| Crystal | Symmetry | System | Functional | Result |
|---|---|---|---|---|
| FeNiSb6 | C2/m | - | r²SCAN | total magnetic moment per atom 0.00 Bohr magnetons per atom |
| SbO2 | P42/mnm | - | r²SCAN | minimum principal-axis plasma energy ħω_p,min 4.00 eV; intermediate-to-maximum principal plasma frequency ratio 1; solar absorptance αs (flat surface) 57 %; visible light transmittance of a film 20 nm thick 88 % |
| Rh2CoNaO5 | Cmcm, orthorhombic | - | Meep, on r2SCAN+U with the gap of HSE06 | 365 nm extinction ratio as a wire-grid polarizer 14.3 dB; wire grid polarizer transmission (365 nm) 75 % |
| NbTa3Ca4N8 | P6_3/mmc, hexagonal | - | r²SCAN | bulk modulus 215 GPa |
| CoGaGe | F-43m | (111) surface, no spin | r²SCAN | surface energy σ 1.19 J/m2 |
| Th2BiLa2SbO2NH | Pmm2, orthorhombic | - | r²SCAN | volume 21.6 A^3/atom |
| InLa2O2 | I4/mmm, tetragonal | - | r²SCAN | bulk modulus 56 GPa |
| Zr7N6H2 | R-3m, rhombohedral | - | r²SCAN | E_f -1.68 eV/atom |